Computed values

When NiPSe3 (C2/m) is calculated with r²SCAN+rVV10, the average frequency weighted by the Ni partial VDOS is 153 cm^-1, the average frequency weighted by the P partial VDOS is 376 cm^-1 and the average frequency weighted by the Se partial VDOS is 147 cm^-1.

When holes in K2C2O4·H2O (C2/c) is calculated with r²SCAN+SOC (remark: The holes are so heavy that they may hop rather than move in bands, which the calculation assumes), the Seebeck coefficient at 600 K and a carrier concentration of 1e+18 cm⁻³ is 831 uV/K, the Seebeck coefficient at 600 K and a carrier concentration of 1e+19 cm⁻³ is 632 uV/K, the Seebeck coefficient at 600 K and a carrier concentration of 1e+20 cm⁻³ is 434 uV/K and the Seebeck coefficient at 600 K and a carrier concentration of 1e+21 cm⁻³ is 236 uV/K.

When p-type conduction in Cu₂BeSiS₄ (I4̄2m, #121) is calculated with r²SCAN+SOC, the Seebeck coefficient at 900 K and a carrier concentration of 1e+18 cm⁻³ is 754 uV/K, the Seebeck coefficient at 900 K and a carrier concentration of 1e+19 cm⁻³ is 556 uV/K, the Seebeck coefficient at 900 K and a carrier concentration of 1e+20 cm⁻³ is 361 uV/K and the Seebeck coefficient at 900 K and a carrier concentration of 1e+21 cm⁻³ is 188 uV/K.

When Gd3BiO7 (P-1) is calculated with r2SCAN, the √⟨u²⟩ per Cartesian component for Gd at 298 K is 0.068 angstrom, the √⟨u²⟩ per Cartesian component for Bi at 298 K is 0.056 angstrom and the √⟨u²⟩ per Cartesian component for O at 298 K is 0.085 angstrom.

We ran HSE06+SOC on conduction electrons in Zn₃Mo₂O₉ (P2₁/m, #11) (remark: The electrons are so heavy that they may hop rather than move in bands, which the calculation assumes) and found that its Seebeck coefficient at 900 K and a carrier concentration of 1e+18 cm⁻³ is -792 uV/K, its Seebeck coefficient at 900 K and a carrier concentration of 1e+19 cm⁻³ is -594 uV/K, its Seebeck coefficient at 900 K and a carrier concentration of 1e+20 cm⁻³ is -396 uV/K and its Seebeck coefficient at 900 K and a carrier concentration of 1e+21 cm⁻³ is -199 uV/K.

When YAlSi (Cmcm, #63) is calculated with r²SCAN+SOC (remark: The undoped crystal's own electrons and holes change the coefficient by 10 μV/K or more up to 10²¹ per cm³ at 300 K, up to 10²¹ at 600 K and up to 10²¹ at 900 K, and the second set's often at heavier doping and lower temperature too. Those values hang on the overlap, and on giving electrons and holes the same relaxation time. r2SCAN can close a real gap), the intrinsic S at T = 300 K (DOS scattering model) is 5 uV/K, the intrinsic S at T = 600 K (DOS scattering model) is 3 uV/K and the intrinsic S at T = 900 K (DOS scattering model) is -1 uV/K.

When p-type conduction in SrTiTeO₆ (P312, #149) is calculated with HSE06+SOC (remark: The holes are so heavy that they may hop rather than move in bands, which the calculation assumes), the largest ratio of power factor to scattering time at 300 K is 14 ×10¹⁰ W/(m K² s), the largest ratio of power factor to scattering time at 600 K is 16 ×10¹⁰ W/(m K² s) and the largest ratio of power factor to scattering time at 900 K is 16 ×10¹⁰ W/(m K² s).

We ran HSE06 on conduction electrons in DyCu₄In (F4̄3m, #216) and found that its Seebeck coefficient at 900 K and a carrier concentration of 1e+18 cm⁻³ is 26 uV/K, its Seebeck coefficient at 900 K and a carrier concentration of 1e+19 cm⁻³ is 23 uV/K and its Seebeck coefficient at 900 K and a carrier concentration of 1e+20 cm⁻³ is -14 uV/K.